Simulation summary

a dielectric-dependent hybrid+SOC gives a β-Al0.25Ga1.75O3/β-Al0.75Ga1.25O3 heterostructure on a (−201) β-Al0.75Ga1.25O3 substrate (remark: this method failed a lab check: barrier for holes) a valence band offset ΔE_v (positive if lower in the second layer) of 0.117 eV.

r²SCAN+rVV10 predicts that hexagonal InGaO3(10-12) covered by cubic NaF(100) has a work of separation per unit area of 0.835 J/m², a minimum atom–atom distance between film and substrate of 2.18 Å and an interface dipole of -3.47 eV.

DFT-r2SCAN gives the (0 0 1) surface plane of Mg2Pd8P (P4/mmm) an E_vac − E_F of 5.1 eV.

r²SCAN+rVV10 predicts that ε-GaSe(0001) covered by fluorite-type PtIn2(111) has a minimum atom–atom distance between film and substrate of 3.11 Å and an interface dipole of 0.0651 eV.

r²SCAN+rVV10 gives trigonal BaMg2As2(0001) covered by trigonal CaI2(0001) a work of separation per unit area of 0.258 J/m², a minimum atom–atom distance between film and substrate of 3.19 Å and an interface dipole of -0.796 eV.

DFT-r2SCAN gives the (110) surface of Y2InGe2 (P4/mbm) an E_vac − E_F of 3.5 eV.

r²SCAN+rVV10 with HSE06 band edges gives Pm-3m SrTiO3(100) on R-3m RbLaO2(10-14) a valence band offset ΔE_v (positive if lower in the substrate) of 0.294 eV and a conduction band offset ΔE_c (positive if lower in the substrate) of -1.12 eV.

r²SCAN+rVV10 with HSE06 band edges predicts that the zircon-type HfSiO4(101)/hexagonal BN(0001) heterojunction has a valence band offset ΔE_v (positive if lower in the substrate) of 0.0629 eV and a conduction band offset ΔE_c (positive if lower in the substrate) of 1.84 eV.

r²SCAN+rVV10 gives Rh(001) on KBr(110) (rock salt structure) (remark: this method failed a lab check: a work of adhesion's change between two substrates) an interface separation energy of 0.720 J/m², an adhesion work (no more than twice the surface energy of the metal) of 0.715 J/m² and a Young contact angle θ_Y of 140 degrees.

r²SCAN+rVV10 with HSE06 band edges gives the rhombohedral RbErO2(10-14)/trigonal SrMg2N2(10-11) heterojunction (remark: 4f levels left out) a valence band offset ΔE_v (positive if lower in the substrate) of -2.18 eV and a conduction band offset ΔE_c (positive if lower in the substrate) of -0.0382 eV.

r²SCAN+rVV10 predicts that tetragonal AlInP2(100) [zincblende (110)] covered by tetragonal ZnF2(100), coincidence cell 2 has a work of separation per unit area of 1.71 J/m², a minimum atom–atom distance between film and substrate of 1.76 Å and an interface dipole of -0.873 eV.

r²SCAN+rVV10 with HSE06 band edges predicts that oP10-CrB4(100) on hexagonal AlN(10-10) (remark: this method failed a lab check: a barrier's change between two metals on one substrate) has a φ_Bn of 2.90 eV and a φ_Bp of 2.74 eV.

r²SCAN+rVV10 with HSE06 band edges predicts that the cubic CaS(100)/monoclinic As2Te3(100) heterojunction has a valence band offset ΔE_v (positive if lower in the substrate) of -0.675 eV and a conduction band offset ΔE_c (positive if lower in the substrate) of 2.06 eV.

r²SCAN+rVV10 with HSE06 band edges predicts that the cubic SrO(100)/palmierite-type Sr3V2O8(01-12) heterojunction has a valence band offset ΔE_v (positive if lower in the substrate) of 1.82 eV and a conduction band offset ΔE_c (positive if lower in the substrate) of 1.36 eV.

r²SCAN+rVV10 gives monoclinic SrSiO3(10-1) covered by tetragonal TiSb2(110) (remark: this method failed a lab check: work of separation) a work of separation per unit area of 0.842 J/m².

r²SCAN+rVV10 gives rock-salt thorium monocarbide a computed VBM–CBM gap of 0.0 eV. As measured, it has a band gap of 0 eV (a metal, no gap).

r²SCAN with HSE06 band edges gives C49-TiSi2 on InP(001) (remark: this method failed a lab check: a barrier's change between two contacts on one III–V crystal; this method failed a lab check: a barrier's change between two nitrides or other such compounds on Si or Ge) a φ_Bn of 0.283 eV and a φ_Bp of 1.05 eV.

r²SCAN with HSE06 band edges predicts that PtSi on InGaAs2(001) (remark: this method failed a lab check: a barrier's change between two contacts on one III–V crystal; this method failed a lab check: a barrier's change between two nitrides or other such compounds on Si or Ge) has a φ_Bn of 0.0468 eV and a φ_Bp of 0.472 eV.

r²SCAN+rVV10 predicts that vacancy-ordered double perovskite Cs2ZrCl6(110) covered by face-centered cubic Au(110), coincidence cell 2 has a minimum atom–atom distance between film and substrate of 2.64 Å and an interface dipole of 0.669 eV.

r²SCAN+rVV10 with HSE06 band edges gives α-Al(111) on trigonal MgI2(01-11), coincidence cell 4 (remark: this method failed a lab check: a barrier's change between two metals on one substrate) a φ_Bn of 1.81 eV and a φ_Bp of 2.33 eV.

r²SCAN+rVV10 with HSE06 band edges predicts that the hexagonal CdS(11-20)/rhombohedral SbI3(0001) heterojunction has a valence band offset ΔE_v (positive if lower in the substrate) of -0.253 eV and a conduction band offset ΔE_c (positive if lower in the substrate) of -0.251 eV.

r²SCAN+rVV10 with HSE06 band edges predicts that Fm-3m PbSe(100) on I-42d CuAlTe2(110), fit 3 has a valence band offset ΔE_v (positive if lower in the substrate) of -0.0916 eV and a conduction band offset ΔE_c (positive if lower in the substrate) of -1.89 eV.

r²SCAN+rVV10 gives hexagonal MoS2(0001) covered by rhombohedral MgTiO3(0001) a work of separation per unit area of 0.467 J/m², a minimum atom–atom distance between film and substrate of 2.68 Å and an interface dipole of -0.150 eV.

r²SCAN+rVV10 with HSE06 band edges predicts that Pm-3m KMnF3(100) on Pm-3m RbMnF3(100) has a valence band offset ΔE_v (positive if lower in the substrate) of 0.681 eV and a conduction band offset ΔE_c (positive if lower in the substrate) of 0.272 eV.